Calculated properties

ZnCoFe4O8 in F-43m, #216 | the filling of voids (a learned potential's choice of filling) | Li atoms taken up per formula unit: 2
MgNi4O8 in R3m, element: Li | the filling of voids (a learned potential's choice of filling) | Li atoms taken up per formula unit: 1